At the DFT-HSE06 level, HgAs2O6 (space group P-31m) shows an electronic permittivity of 3.99, a refractive index of 2.00, a birefringence of 0.071, a reflectance below the gap of 0.111 and an electronic polarisability of 12.3 Å³ per formula unit.